Simulation summary

compound & space group & system & method & ionization potential [eV] \\
\hline
AuGaTe & No. 14 & (0 0 1) facet & r2SCAN & 5.13 \\
SrCa₅O₆ & No. 12 & (1 3 1) facet & LDA & 4.26 \\
SrSn₂O₃ & No. 54 & (0 1 0) facet & r2SCAN+rVV10 & 5.68 \\
HgCdSbCl & Pmma & (001) surface & r2SCAN+rVV10 & 5.75 \\
anti-Ruddlesden-Popper Sr₄Sb₂O & - & (0 0 1) facet & r2SCAN & 3.46 \\
ZnGa₂SiP₄ & No. 121 & (1 0 2) facet & r2SCAN & 5.62 \\
stephanite (Ag₅SbS₄) & - & (1 0 0) facet & r2SCAN+rVV10 & 5.25 \\
yttrium oxyselenide & No. 164 & (01-11) facet & r2SCAN & 4.92 \\
cesium uranate & No. 139 & (0 0 1) facet & r2SCAN+rVV10 & 3.39 \\
Ca₂NbO₄ & No. 55 & (1 0 1) facet & r2SCAN & 2.19 \\
calcium magnesium oxide & No. 59 & (0 1 0) facet & r2SCAN & 4.58 \\
2Ha-tantalum diselenide & - & (0001) facet & r2SCAN+rVV10 & 5.71 \\